rock-salt LaSb [Fm-3m], (100) surface
functional: r2SCAN+rVV10
surface energy σ: 0.68 J/m²

RhIrCu2 [P4mm], (001) surface
functional: r²SCAN
surface energy σ: 1.77 J/m²

triclinic CsAlAs2SeS4(010) surface [P1]
functional: r²SCAN
remark: may be polar
surface energy σ: 0.40 J/m²

cubic Sr2CoNbO6(110) surface [Fm-3m], without spin polarization
functional: r2SCAN+U
surface energy σ: 1.69 J/m²

NiCo3Sn6Te6 [P1], (010) surface
functional: r²SCAN
surface energy σ: 0.55 J/m²

cubic V2TeO7(100) surface [P2_13]
functional: r²SCAN
surface energy σ: 0.11 J/m²

orthorhombic TiFeCo(301) surface [Imma]
functional: r²SCAN
surface energy σ: 2.65 J/m²

Rb3CrSe4 [Pnma], (111) surface
functional: r2SCAN+rVV10
surface energy σ: 0.29 J/m²

tetragonal Li2CuAlP2(101) surface [P-4m2]
functional: r²SCAN
remark: may be polar
surface energy σ: 0.72 J/m²

orthorhombic Sr3LuScO6(011) surface [Cmcm]
functional: r²SCAN
surface energy σ: 0.89 J/m²

triclinic AgBi2NbTe2O10(010) surface [P-1]
functional: r²SCAN
surface energy σ: 0.39 J/m²

triclinic Cu6Zn7Al4Se8S8(010) surface [P1]
functional: r²SCAN
surface energy σ: 0.49 J/m²